{"compound": "CaPt₂ZnSi", "space_group": "P4/nmm", "system": "V_Si⁰ defect, 30-atom cell, from the pure elements", "method": "PET-OMAD-S (machine-learned potential)", "formation energy [eV]": 2.01}
{"compound": "Pt₇Sn₃", "space_group": "C2/m", "method": "r2SCAN+SOC", "calculated energy gap [eV]": 0.00}
{"compound": "MgTi2Sn", "space_group": "P4/mmm", "system": "Pb substituting for Mg, 12.5% Pb", "method": "r2SCAN-L", "DOS within ~0.4 eV of E_F [states/eV per atom]": 0.945}
{"compound": "LaAuCu₄", "space_group": "F4̄3m", "method": "LAK", "DOS within ~0.4 eV of E_F [states/eV per atom]": 0.450}
{"compound": "Sc₃Ni₂Ga(101) surface", "space_group": "P4/mmm", "system": "12.0 Å film", "method": "DFT (PBEsol)", "surface formation energy [J/m2]": 1.79}
{"compound": "Ca₂LaFe₃O₉", "space_group": "P3̄m1", "method": "PBEsol+DMFT", "largest lasting magnetic moment of any d shell in the paramagnetic regime [μB]": 3.941, "largest equal-time local magnetic moment of any d shell [μB]": 4.073}
{"compound": "AlB₂PAs₂", "space_group": "Imm2", "method": "DFT (r2SCAN)", "hole effective mass (harmonic mean over directions) [mₑ]": 0.258}
{"compound": "WVO₄", "space_group": "P4̄2₁m", "method": "DFT (r2SCAN)", "volume per atom [Å³/atom]": 10.3}
{"compound": "B19 MoRh(001) surface", "system": "14.3 Å film", "method": "hybrid DFT (HSE06)", "remark": "doubtful: it includes the strain energy of another functional's geometry", "surface formation energy [J/m2]": 2.36}
{"compound": "MnPd7", "space_group": "Fm-3m", "method": "DFT (PBEsol)", "remark": "not the ground state", "DOS within ~0.4 eV of E_F [states/eV per atom]": 1.239, "spin polarization near the Fermi level [%]": -0.85, "maximum atom-resolved spin moment [μB]": 4.084}
{"compound": "MgAgBi", "space_group": "P4/nmm", "system": "Ge substituting for Bi, 1 in 8", "method": "DFT (r2SCAN)", "ΔE_sub [eV]": 0.26}
{"compound": "Pt₅Ni₃Cu₈", "space_group": "C2/m", "system": "Pd_Pt defect (site 1 of 3), 1 in 15", "method": "DFT (PBEsol)", "ΔE_sub [eV]": 0.18}
{"compound": "Sc₆AsS₅(010) surface", "space_group": "C2/m", "system": "5.5 Å film", "method": "SevenNet-0 (machine-learned potential)", "surface formation energy [J/m2]": 0.90}
{"compound": "ordered AlP₀.₄Sb₀.₆(100) surface", "space_group": "Imm2", "system": "8.3 Å film", "method": "vdW-DF3-opt2", "calculated minimum direct band gap [eV]": 1.066}
{"compound": "ScNi₂Cu₄", "space_group": "I4/mmm", "system": "Ta_Sc defect, 1 in 4", "method": "DFT (r2SCAN)", "DOS within ~0.4 eV of E_F [states/eV per atom]": 0.667}
{"compound": "WAu₉Sn₂", "space_group": "P1", "system": "close pair", "method": "HISS", "DOS within ~0.4 eV of E_F [states/eV per atom]": 0.302}
{"compound": "TaW₂MoN₄(112̄0) surface", "space_group": "P6̄m2", "system": "7.1 Å film", "method": "DFT (r2SCAN)", "DOS within ~0.2 eV of E_F [states/eV per atom]": 0.509}
{"compound": "Co₅Pd₂", "space_group": "C2/m", "method": "MEAM (force field)", "lowest optical phonon frequency at Γ (imaginary shown as negative) [cm⁻¹]": 109.1}
{"compound": "ZrS₂Br₂", "system": "S_Br⁰ defect in a sheet, 30-atom cell", "method": "DFT (r2SCAN)", "net spin magnetisation per cell [μB]": 1, "maximum atom-resolved spin moment [μB]": 0.175}
{"compound": "RbMgIrCl₆(112̄0) surface", "space_group": "P312", "system": "12.5 Å film", "method": "DFT (LDA)", "VBM depth below vacuum [eV]": 6.26}
{"compound": "BiAlO₄", "space_group": "Cmmm", "system": "neutral Al antisite on the Bi site, 24-atom simulation cell", "method": "hybrid DFT (HSE06)", "calculated largest E_g near the Fermi energy [eV]": 2.472, "calculated HOMO-LUMO gap [eV]": 1.195, "net spin magnetisation per cell [μB]": 2, "maximum atom-resolved spin moment [μB]": 0.716}
{"compound": "Mg₂Hg₂PbGe₃As₈", "space_group": "C2", "method": "GAM", "calculated energy gap [eV]": 0.00}
{"compound": "SrHOCl(112̄0) surface", "space_group": "P6₃mc", "system": "6.2 Å film", "method": "hybrid DFT (HSE06)", "geometric slab thickness excluding atomic radii [Å]": 4.882, "smallest interatomic separation [Å]": 0.958}
{"compound": "BaAgSF(100) surface", "space_group": "P4/nmm", "system": "16.8 Å film", "method": "r2SCAN+SOC", "remark": "doubtful: it includes the strain energy of another functional's geometry", "surface formation energy [J/m2]": 0.68}